thermal ALD of TiSi2 on Si-terminated C49-TiSi2(021) (axes a < c < b) from Ti(CH3)2Cp2, then SiH3Cl, doses: 10 Pa for 2 s then 100 Pa for 10 s, with 5 s purges / a mean-field microkinetic model on r2SCAN+rVV10//rev-vdW-DF2 (worse than guessing on published processes) (remark: this model missed its lab check; the model has no sink for the precursor's carbon, so any that stays limits growth; saturation is unsure, as dense layers rebuild the surface; no growth of TiSi2, with solid SiC favoured; that may be false, as this functional puts deposition too far uphill) / net Si growth per cycle (400 °C) 0.00 atoms/nm² / net Ti growth per cycle (400 °C) 0.00 atoms/nm²